Calculated properties

HSE12s gives half-Heusler MgPtSb (remark: without LO-TO splitting) a highest-frequency Γ mode without LO–TO splitting of 242 cm⁻¹.
PET-MAD-S 1.6 (machine-learned potential) gives ordered In0.25Ga0.75As0.5Sb0.5 (R3m) (at the lattice parameters of InAl3As2Sb2) (remark: without LO-TO splitting) a highest-frequency Γ mode without LO–TO splitting of 255 cm⁻¹.